Simulation summary

* bare TiN(100), reaction HfCl4 → HfCl3* + Cl* at a full inhibitor layer of aniline (bound by aniline → C6H6N* + ½ H2; 4.5 per nm²), less one molecule per cell,, 1.78 nm² cell, gas at 10 Pa: transition-state theory on optB88-vdW//r2SCAN+rVV10 (remark: not checked against measurements; from a constrained structure, not a true saddle; the top may be a constrained point on the way into the layer; with estimated vibrations) log10 of the net rate per site in s⁻¹, ignoring competing reactions (150 °C) 2.3, log10 of the net rate per site in s⁻¹, ignoring competing reactions (250 °C) 1.9, log10 of the net rate per site in s⁻¹, ignoring competing reactions (350 °C) 1.7
* a-SiO$_2$ with a surface OH coverage of 4.1 per nm², reaction O-H* + Ru(acac)3 → O-Ru(acac)2* + Hacac (Ru(acac)3 = tris(acetylacetonato)ruthenium) at a full inhibitor layer of bis(dimethylamino)dimethylsilane (bound by SiMe2(NMe2)2 + H* → SiC4H12N* + C2H7N; 2.1 per nm²), at a gas pressure of 10 Pa, in a 1.45 nm² simulation cell: transition-state theory on HSE06-D3(BJ)//r2SCAN+rVV10 (remark: not checked against measurements; crowded by its periodic images; one patch of a glass that a learned potential made; the slab has a lower form; with estimated vibrations) log10 of the net rate per site in s⁻¹, ignoring competing reactions (150 °C) -34.6, log10 of the net rate per site in s⁻¹, ignoring competing reactions (250 °C) -28.9, log10 of the net rate per site in s⁻¹, ignoring competing reactions (350 °C) -25.0
* a-Si$_3$N$_4$ with 4.3 NH$_2$/nm² and 4.3 NH/nm², reaction N-H* + MoCp2H2 → N-MoH(C5H5)2* + H2 (MoCp2H2 = bis(cyclopentadienyl)dihydridomolybdenum), at a gas pressure of 10 Pa, in a 1.16 nm² simulation cell: transition-state theory on HSE06-D3(BJ)//r2SCAN+rVV10 (remark: r2SCAN+rVV10 missed its lab check on sticking probabilities; its edge-sharing tetrahedra may be unusually reactive; one patch of a glass that a learned potential made; the slab has a lower form; with estimated vibrations) log10 of the net rate per site in s⁻¹, ignoring competing reactions (150 °C) -22.6, log10 of the net rate per site in s⁻¹, ignoring competing reactions (250 °C) -18.6, log10 of the net rate per site in s⁻¹, ignoring competing reactions (350 °C) -15.9, log10 of the net rate per site in s⁻¹, ignoring competing reactions (450 °C) -13.8
* a-HfO$_2$ with a surface OH coverage of 6.7 per nm², reaction O-H* + MoF6 → O-MoF5* + HF (with that O pulled off the surface), at a gas pressure of 10 Pa, in a 1.19 nm² simulation cell: transition-state theory on HSE06-D3(BJ)//r2SCAN+rVV10 (remark: r2SCAN+rVV10 missed its lab check on sticking probabilities; a higher saddle may lie on the way; a lower path may exist; includes a rearrangement of the surface; one patch of a glass that a learned potential made; other bonds change too; with estimated vibrations) log10 of the net rate per site in s⁻¹, ignoring competing reactions (150 °C) 2.8, log10 of the net rate per site in s⁻¹, ignoring competing reactions (250 °C) 4.1, log10 of the net rate per site in s⁻¹, ignoring competing reactions (350 °C) 4.2, log10 of the net rate per site in s⁻¹, ignoring competing reactions (450 °C) 4.1
* bare Pt(111), reaction MoCl5 → MoCl5* (between the inhibitors) at a full inhibitor layer of trimethoxy(propyl)silane (bound by Si(nPr)(OMe)3 → SiC6H15O3* + ½ H2; 1.8 per nm²), 1.67 nm² cell, gas at 10 Pa: transition-state theory on optB88-vdW//r2SCAN+rVV10 (remark: not checked against measurements; from a constrained structure, not a true saddle; its electronic state is in doubt; the adsorbed precursor is ionized, so this holds only at about one per cell; the inhibitors move aside, over an unknown barrier; the product can fall back, so it assumes a further step that takes 1 s; the top may be a constrained point on the way into the layer; with estimated vibrations) log10 of the net rate per site in s⁻¹, ignoring competing reactions (250 °C) -1.4, log10 of the net rate per site in s⁻¹, ignoring competing reactions (400 °C) -4.1, log10 of the net rate per site in s⁻¹, ignoring competing reactions (550 °C) -5.8
* Cu (111), bare, reaction C6H6N* + H2 → aniline + H* at a full inhibitor layer of aniline (bound by aniline → C6H6N* + ½ H2; 5.4 per nm²), at a gas pressure of 10 Pa, in a 1.48 nm² simulation cell: transition-state theory on optB88-vdW//r2SCAN+rVV10 (remark: r2SCAN+rVV10 missed its lab check on layers' densities and losses; a higher saddle may lie on the way; the loss may only thin the layer) log10 of the net rate per site in s⁻¹, ignoring competing reactions (150 °C) -5.4, log10 of the net rate per site in s⁻¹, ignoring competing reactions (250 °C) -3.9, log10 of the net rate per site in s⁻¹, ignoring competing reactions (350 °C) -2.9, log10 of the net rate per site in s⁻¹, ignoring competing reactions (450 °C) -2.1
* OH-terminated wz-CoO(0001), 5.7 bridge-bonded OH per nm², a model for cobalt's native oxide, reaction [C6H5N]H* + HfCl4 → [C6H5N]HfCl3* + HCl at a full inhibitor layer of aniline (bound by aniline + OH* → C6H6N* + H2O; 3.6 per nm²), at a gas pressure of 10 Pa, in a 1.40 nm² simulation cell: transition-state theory on HSE06-D3(BJ)//r2SCAN+rVV10 (remark: not checked against measurements; from a constrained structure, not a true saddle; other bonds change too; the products lie above the transition state; with estimated vibrations) log10 of the net rate per site in s⁻¹, ignoring competing reactions (150 °C) -30.2, log10 of the net rate per site in s⁻¹, ignoring competing reactions (250 °C) -21.5, log10 of the net rate per site in s⁻¹, ignoring competing reactions (350 °C) -15.7
* Mo (110), bare, reaction SiH3(NiPr2) → SiH2(NiPr2)* + H* (SiH3(NiPr2) = (diisopropylamino)silane), at a gas pressure of 10 Pa, in a 1.12 nm² simulation cell: transition-state theory on optB88-vdW//r2SCAN+rVV10 (remark: r2SCAN+rVV10 missed its lab check on sticking probabilities; an upper limit; no saddle was found) log10 of the net rate per site in s⁻¹, ignoring competing reactions (150 °C) 4.3, log10 of the net rate per site in s⁻¹, ignoring competing reactions (250 °C) 4.3, log10 of the net rate per site in s⁻¹, ignoring competing reactions (350 °C) 4.3, log10 of the net rate per site in s⁻¹, ignoring competing reactions (450 °C) 4.2
* (0001) face of ruthenium with atomic oxygen adsorbed in one of every four hcp hollows (2×2 periodicity), reaction Ru(tmm)(CO)3 → C7H5O3Ru* + H* (by C-H scission, on the surface's metal atoms; Ru(tmm)(CO)3 = tricarbonyl(trimethylenemethane)ruthenium), at a gas pressure of 10 Pa, in a 1.01 nm² simulation cell: transition-state theory on rev-vdW-DF2//r2SCAN+rVV10 (remark: this method missed its lab check on sticking probabilities; assumes that the H is carried off) log10 of the net rate per site in s⁻¹, ignoring competing reactions (150 °C) 2.2, log10 of the net rate per site in s⁻¹, ignoring competing reactions (250 °C) 4.0, log10 of the net rate per site in s⁻¹, ignoring competing reactions (350 °C) 4.1, log10 of the net rate per site in s⁻¹, ignoring competing reactions (450 °C) 4.1
* W (110), bare, reaction MoCl5 → MoCl4* + Cl* at a full inhibitor layer of butanethiol (bound by BuSH → C4H9* + S* + ½ H2; 2.7 per nm²), at a gas pressure of 10 Pa, in a 1.48 nm² simulation cell: transition-state theory on rev-vdW-DF2//r2SCAN+rVV10 (remark: not checked against measurements; its electronic state is in doubt; the inhibitors move aside, over an unknown barrier; the product can fall back, so it assumes a further step that takes 1 s; with estimated vibrations) log10 of the net rate per site in s⁻¹, ignoring competing reactions (250 °C) 1.4, log10 of the net rate per site in s⁻¹, ignoring competing reactions (400 °C) 1.3, log10 of the net rate per site in s⁻¹, ignoring competing reactions (550 °C) 1.2
* amorphous WO$_3$ with 4.1 OH/nm² (model of the native oxide on W), reaction [C4H12NSi]H* + MoCl5 → [C4H12NSi]MoCl4* + HCl at a full inhibitor layer of bis(dimethylamino)dimethylsilane (bound by SiMe2(NMe2)2 + 2 H* → SiC4H13N* + C2H7N; 2.0 per nm²), less one molecule per cell,, at a gas pressure of 10 Pa, in a 1.46 nm² simulation cell: transition-state theory on rev-vdW-DF2//r2SCAN+rVV10 (remark: not checked against measurements; from a constrained structure, not a true saddle; one patch of a glass that a learned potential made; with estimated vibrations) log10 of the net rate per site in s⁻¹, ignoring competing reactions (250 °C) -20.1, log10 of the net rate per site in s⁻¹, ignoring competing reactions (400 °C) -14.7, log10 of the net rate per site in s⁻¹, ignoring competing reactions (550 °C) -12.0
* clean C54-TiSi$_2$(001) surface, reaction MoF6 → MoF5* + F* (with further changes of bonds), at a gas pressure of 10 Pa, in a 1.57 nm² simulation cell: transition-state theory on r2SCAN+rVV10 (remark: this method missed its lab check on sticking probabilities; a lower, reacted state exists; an upper limit; includes a rearrangement of the surface; no saddle was found; other bonds change too; the adsorbed molecule has a nearly broken bond; the slab has a lower form) log10 of the net rate per site in s⁻¹, ignoring competing reactions (150 °C) 4.2, log10 of the net rate per site in s⁻¹, ignoring competing reactions (250 °C) 4.2, log10 of the net rate per site in s⁻¹, ignoring competing reactions (350 °C) 4.2, log10 of the net rate per site in s⁻¹, ignoring competing reactions (450 °C) 4.1
* a-Al$_2$O$_3$ with a surface OH coverage of 7.2 per nm², reaction [C2H5O]* + Mo(CO)6 → [C2H5O]Mo(CO)5* + CO at a full inhibitor layer of ethanol (bound by EtOH + OH* → C2H5O* + H2O; 5.4 per nm²), less one molecule per cell,, at a gas pressure of 10 Pa, in a 1.11 nm² simulation cell: transition-state theory on rev-vdW-DF2//r2SCAN+rVV10 (remark: not checked against measurements; one patch of a glass that a learned potential made; the slab has a lower form; with estimated vibrations) log10 of the net rate per site in s⁻¹, ignoring competing reactions (150 °C) -16.6, log10 of the net rate per site in s⁻¹, ignoring competing reactions (250 °C) -13.5, log10 of the net rate per site in s⁻¹, ignoring competing reactions (350 °C) -11.4